DFT results

r2SCAN meta-GGA gives Ti₅Si₄ [P4₁2₁2] a net magnetic moment of 0.0 μB/atom.
r2SCAN+rVV10 predicts that Ba4Mn2As2Te3 [I4/mmm] has a formation energy of -1.5 eV/atom.
r2SCAN+rVV10 predicts that ZrYLiON₂ [Imm2] has a shear modulus of 98 GPa and a Young's modulus of 244 GPa.
r2SCAN+U gives Ni₈HgO₉ [R3̄m] a density of 7.61 g/cm³ and an energy above competing phases of 15 meV/atom.